Simulation summary

Compound & Case & Theory & Remark & Result \\
\hline
the reaction (CH3)2NNH2* → CH3N(CH2)NH2* + H* on Rh(111) precovered with 1.9 (EtCp) per nm² & 1.57 nm² cell & harmonic transition-state theory on optB88-vdW//rev-vdW-DF2 & the same calculation in rev-vdW-DF2 missed its lab check on clean surfaces' barriers; may be too fast, as any rise to the separated fragments isn't counted & log10 of the forward rate constant in s⁻¹ (200 °C) 5.7; log10 of the forward rate constant in s⁻¹ (300 °C) 7.0; log10 of the forward rate constant in s⁻¹ (400 °C) 7.9 \\
HCOOH* → HCOO* + H* on Ir(211) at a MeCp precoverage of 1.6 nm⁻² & periodic surface cell of 1.82 square nanometres & harmonic transition-state theory on rev-vdW-DF2 & this method missed its lab check on clean surfaces' barriers & log10 of the forward rate constant in s⁻¹ (200 °C) 12.6; log10 of the forward rate constant in s⁻¹ (300 °C) 12.7; log10 of the forward rate constant in s⁻¹ (400 °C) 12.8; log10 of the backward rate constant in s⁻¹ (300 °C, per site at unit coverages) 1.7 \\